Calculated properties

Task: estimate the r2SCAN meta-GGA result for MgLaY (I4mm) (shear strain of +3.38% between the [110] and [001] directions).
Answer: wavenumber of the lowest-lying optical phonon at the Brillouin zone centre (negative if imaginary) 46.08 cm-1

Task: estimate the HSE06 hybrid DFT result for YScCu₂ (Fm3̄m).
Answer: V/N 19.4 Å³/atom